PBEsol predicts that RuLaSrBaO₆ (space group No. 146) has a mass density of 6.208 g/cm^3, an avg. NN distance rNN of 2.128 Å, a unit-cell parameter a of 6.036 Å, a lattice parameter c of 14.27 Å, a mean Ba–neighbor distance (12 nearest neighbors) of 3.008 Å and a mean Sr–neighbor distance (12 nearest neighbors) of 2.992 Å. PBEsol gives a Zr₃CN₂(001) slab (space group No. 71) (14.6 Å thick layer) an avg. NN distance rNN of 2.239 Å, a film thickness (nucleus to nucleus) of 12.76 Å and a shortest interatomic distance d_min of 2.166 Å. PBE+D3(BJ) gives a nanosheet of BiAuAsCl (space group No. 160) (number of layers: 1) a N(E) within ~0.2 eV of EF of 0.596 states/eV per atom. PBEsol predicts that Ge_Al in gallium aluminum nitride (Ga₃AlN₄) (space group No. 6) (1 out of 4) has a unit-cell parameter a of 5.186 Å, a lattice parameter b of 3.176 Å, a lattice parameter c of 5.501 Å, an average nearest-neighbor distance at the 4-coordinate dopant site of 1.907 Å and a relative change in volume per atom of 1.697 %. PBEsol predicts that Sb_V in Nb₂VCN₂ (space group No. 187) (1 out of 4) has a ΔE_sub of 5.88 eV. r2SCAN gives Ta_Mo in wulfenite (MoPbO₄) (space group No. 88) (1 out of 4) a unit-cell parameter a of 5.425 Å, a lattice parameter c of 11.85 Å, an average nearest-neighbor distance at the 4-coordinate dopant site of 1.869 Å and a relative change in volume per atom of -2.872 %. LDA predicts that the (112̄0) surface of tantalum phosphide (TaP) (space group No. 187) (8.2 Å thick layer) (remark: doubtful: it includes the strain energy of another functional's geometry) has an E_surf of 2.91 J m-2. PBE+D3(BJ) predicts that niobium tin sulfide (NbSnS₄) (space group No. 10) has a N(E) within ~0.4 eV of EF of 0.353 states/eV per atom. PBE+D3(BJ) gives a sheet of 1T-SnSe2 (space group P-3m1) (2 layers) a valence band maximum below the vacuum level of 5.93 eV. PET-OMat-S (machine-learned potential) gives the (112̄0) surface of titanium tungsten carbide (TiWC₂) (space group No. 166) (9.1 Å thick layer) an E_surf of 2.60 J m-2. r2SCAN predicts that cadmium mercury telluride (CdHgTe₂) (space group No. 115) has a mixing energy relative to CdTe and HgTe in the F4̄3m structure of 5.087 meV per atom. HSE06@PBE predicts that a sheet of GeS2 (space group P42/nmc) (1 layer) has a theoretical minimum direct energy gap of 2.796 eV. PBE predicts that a neutral As vacancy in wurtzite AlAs (space group P63mc) (36-atom cell, As-rich) has a formation energy E_f of 3.82 eV. SevenNet-l3i5 (machine-learned potential) gives Al2ClF5 (space group I4/mmm) a V/N of 13.6 Å3/atom. PBE gives Ti6MoWC2N2 (space group C2) a mass density of 6.648 g/cm^3, an avg. NN distance rNN of 2.051 Å, a unit-cell parameter a of 5.952 Å, a lattice parameter b of 8.724 Å, a lattice parameter c of 5.958 Å and a β (conventional cell) of 91.73 °. r2SCAN predicts that an intermetallic Ru₃NiPt₂Al₆(010) slab (space group No. 65) (19.2 Å thick layer) has a work function Φ of 4.89 eV. r2SCAN gives the (010) surface of TaWN2 (space group Cm) (4.5 Å film) a N(E) within ~0.2 eV of EF of 0.232 states/eV per atom. SevenNet-l3i5 (machine-learned potential) gives a Ge₂STe(010) slab (space group No. 8) (10.1 Å thick layer) an E_surf of 0.27 J m-2. LDA predicts that Ge_Si in titanium silicide (TiSi) (space group No. 65) (with 25% germanium) has a N(E) within ~0.4 eV of EF of 0.608 states/eV per atom. optB88-vdW gives v_Pt⁰ (next to 6 Se) in Pt₃TeSe₅ (space group No. 8) (27-atom supercell, referenced to the pure elements) (remark: doubtful: it includes the strain energy of another functional's geometry) a formation energy E_f of 1.85 eV. PBEsol+D3(BJ) predicts that a neutral Ga vacancy in In3GaN4 (space group Pm) (32-atom cell) has a theoretical occupied-unoccupied gap of 0.099 eV. AM05 predicts that the (010) surface of vanadium molybdenum hydride (VMoH) (space group No. 8) (4.7 Å thick layer) has an E_surf of 3.09 J m-2. SevenNet-0 (machine-learned potential) gives titanium tungsten nitride (TiWN) (space group No. 156) a formation enthalpy of -0.92 eV/atom. PBEsol gives TaFePbSnO₆ (space group No. 216) (remark: not the ground state) a N(E) within ~0.4 eV of EF of 0.178 states/eV per atom, a spin polarization P close to the Fermi level of -6.03 % and a maximum site-projected spin moment of 3.961 μB. PBE predicts that Alᵢ⁰ in AlGa₂AsSb₂ (space group No. 8) (36-atom supercell, referenced to the pure elements) (remark: doubtful) has a formation energy E_f of 1.06 eV. PBE gives C_N (site 2 of 2) in yttrium scandium nitride (YSc₂N₃) (space group No. 71) (with 6.67% carbon) (remark: doubtful: the moment doesn't fit the electron count, so bands are partly filled on this k-mesh) a net spin magnetic moment per cell of 0.703 μB and a maximum site-projected spin moment of 0.185 μB. PBEsol predicts that Gaᵢ⁰ in gallium nitride (GaN) (supercell of 36 atoms, under gallium-rich conditions) has a formation energy E_f of 8.31 eV. PBEsol predicts that Ti₂HfSrBa₂O₉ (space group No. 65) has a V/N of 12.9 Å3/atom. PBEsol predicts that Pt₈Ge₃Si₅ (space group No. 8) has a N(E) within ~0.4 eV of EF of 0.253 states/eV per atom. PBE0@PBE predicts that a nanosheet of Sb₄SeTe₅ (space group No. 8) (number of layers: 1) has a theoretical band-gap energy of 1.62 eV. r2SCAN predicts that GaAl3PSbAs2 (space group Pm) has a mean As–neighbor distance (4 nearest neighbors) of 2.478 Å and a mean Sb–neighbor distance (4 nearest neighbors) of 2.614 Å. optB88-vdW predicts that a sheet of AlSe (space group C2/m) (1 layer) has an E_vac − E_CBM of 3.43 eV.